## V_O with added N near the a-SiO₂/a-InGaZnO₄ interface (model 2), 1.2 Å into the a-InGaZnO₄ from interface 1
HSE06 results
remark: one site in one model; the defect moves or rebonds away from this site; a nearby site is lower; a lower state of another sort isn't counted; a lower structure may be missing; includes a wider rearrangement of the stack; an unsure charge correction; not checked against measurements
energy of reaction for passivation, atoms referenced to N₂ molecules, Fermi energy at midgap of a-InGaZnO₄ (negative = exothermic): 1.10 eV
ΔE_pass for NH₃ → passivated defect + 3/2 H₂, E_F at midgap of a-InGaZnO₄ (negative = exothermic): 2.22 eV

## O vacancy with added N near the amorphous La₂O₃/amorphous SiO₂ interface, 0.5 Å into the a-La₂O₃ from interface 1
HISS results
remark: one site in one model; not checked against measurements
energy of reaction for passivation, atoms referenced to N₂ molecules, Fermi energy at midgap of a-La₂O₃ (negative = exothermic): -0.69 eV
ΔE_pass for NH₃ → passivated defect + 3/2 H₂, E_F at midgap of a-La₂O₃ (negative = exothermic): 0.53 eV